Computed values

Crystal & Space group & System & Theory & Atomic volume [Å^3/atom] \\
\hline
Cd$_4$Hg$_2$SSe$_5$ & P3m1 & +0.5% strain applied along the [0001] axis & Stillinger-Weber (force field) & 27.4 \\
Fe$_2$Pt$_3$Ni$_3$ & P4mm & biaxial ε$_∥$ = -1%, (001) plane & EAM (force field) & 12.2 \\